Ir(C2H4)2(acac) adsorbed on Ir(100), acac: acetylacetonate by r2SCAN+rVV10//rev-vdW-DF2 (remark: the same calculation in rev-vdW-DF2 missed its lab check) => adsorption energy E_ads (negative = bound) -4.29 eV, formation energy taking Ir(s), CH4(g), H2O(g) and H2(g) as the reference states 7.34 eV
Mg diffusion along the coincidence interface of Cu(111) with bcc Ta(110), commensurate 14:10 supercell, rotated 10.2°, with Ta strained 3.1%/-2.7% by RPBE (remark: the same calculation in r2SCAN missed its lab check; an idealized interface) => energy of substitutional Mg relative to the lowest-energy Mg configuration there 0.00 eV, energy of substitutional Mg paired with an Cu-site vacancy, relative to the lowest-energy Mg state there 0.40 eV
polar o-ZrO2 co-doped on the cation sublattice with Mg (6.25%) and Mo (6.25%), zero stress, single Zr28Mg2Mo2O64 SQS, homogeneous polarization switching via the tetragonal phase by GGA-PBEsol (remark: the same calculation in r2SCAN+rVV10 missed its lab check; real films switch at far lower fields) => ideal coercive field from the steepest point of the switching energy profile, forward 6.7 MV/cm, ideal coercive field from the steepest point of the switching energy profile, backward 7.5 MV/cm
Mo (Im-3m, No. 229), Ru_Mo–F_Mo pair (with F off-center), 3.75 Å pair in a 108-site cell, parent sites 4.46 Å apart, 2 host atoms common to both first shells, F–Mo coordination number 5 by r2SCAN meta-GGA => V_rel(pair) − ΣV_rel(isolated defects) 0.2 Å^3, largest shift in position of any host atom 0.09 Å, Bader charge on Ru -0.83 e, minimum Ru-Mo distance 2.74 Å, distance of the ruthenium atom from its nominal lattice position 0.01 Å, Bader charge on F -0.79 e
CH3C(CH2)NCHCHNC(CH3)CH3(ads) on NiAl(100) with Al termination by rev-vdW-DF2 => sum of net atomic Bader charges over the adsorbate -3.78 e, ΔΦ upon adsorption (1 adsorbate per 1.49 nm²) -0.40 eV, highest harmonic vibrational frequency of the adsorbate 3065 cm^-1
HfSiO4 (I4_1/amd, No. 141), P replacing Si neighboring a Si-site vacancy, charge 0, spin 1/2, about C1 symmetry, nucleus: Si with 4 O at 1.62 to 1.63 Å, 2.9 Å from the atom with the most spin by DD-PBE0 on HSE06 geometries (remark: the isotropic part lacks core polarization) => A_iso(²⁹Si) -0.18 MHz, axial spin-dipolar term b of the ²⁹Si A-tensor (A∥ = a_iso + 2b) -0.51 MHz
clean (111) surface of platinum, surface Pt atom (bonded to H and 9 Pt; 0.1 Å above the adsorbate-free surface's top heavy atom; one of 3 alike) beside the adsorbed product of the step N2H4 → NHNH2* + H* (N2H4 dissociates at a bond to H), adsorbate coverage of 0.94 per nm² by r2SCAN on r2SCAN+rVV10 geometries (remark: the program warned about the relaxation's electronic state; the product may have lower forms) => ground-state Bader charge of Pt -0.03 e, Bader charge on core-ionised Pt, counting the hole's positive charge 0.03 e
a-Ga-Zn-O (cation ratio Ga:Zn = 5:1), Ga atom (bonded to 4 O at 1.79 to 1.91 Å), defect-free, melt-quenched sample 3 by r2SCAN with semicore states (remark: such values missed their lab check; a learned potential made the glass) => ⁷¹Ga QCC (C_Q) -25.8 MHz
Ge(100)-(2×1), with one OH and one H on each dimer, and every OH on the same side of the row, O atom (in HO4Ru; bonded to Ru, and to Ge of the surface) of reacted RuO4 (turned into HO4Ru (with H from the slab, on Ge)), coverage 0.78 per nm² by r2SCAN on r2SCAN+rVV10 geometries (remark: other products may be lower) => ground-state Bader charge of O -1.03 e, Bader charge on core-ionised O, counting the hole's positive charge -0.68 e, adsorbate's uptake of Bader electrons in response to core ionisation (overstates the charge transfer) 0.41
gaseous MgCl, name: magnesium monochloride by binary-encounter-Bethe (BEB) theory on G0W0 levels//ωB97X-D3(BJ) (remark: not checked against measurements) => total electron-impact ionization cross section Q_ion(8 eV) 0.00567 Å², total electron-impact ionization cross section Q_ion(10 eV) 0.475 Å², total electron-impact ionization cross section Q_ion(12 eV) 1.11 Å², total electron-impact ionization cross section Q_ion(15 eV) 2.60 Å², total electron-impact ionization cross section Q_ion(20 eV) 4.41 Å², total electron-impact ionization cross section Q_ion(30 eV) 6.27 Å²
aminated monoclinic HfO2(001), with 3.8 bridging NH2 and 3.8 bridging OH per nm², Cl atom (bonded to Mo, and to Hf of the surface; accepting an H bond from N) of intact adsorbed MoO2Cl2, coverage 0.95 per nm² by PBEsol ΔSCF on r2SCAN+rVV10 geometries (remark: its lab check passed, but had no case like this; the surface is metastable, as it has a lower form) => Cl 2p3/2 binding energy (referenced to the vacuum level of the adsorbate-free surface, calibrated to one measured line) 202.82 eV
aluminum-doped antipolar orthorhombic Pbca ZrO2 with 6.25% of cation sites taken by Al, 1.56% of O sites vacant for charge compensation and dopants filling consecutive adjacent cation planes normal to the polar-phase b axis, relaxed lattice, Zr30Al2O63 simulation cell by r2SCAN+rVV10 (remark: not checked against measurements) => theoretical energy band gap (counting any defect levels) 4.10 eV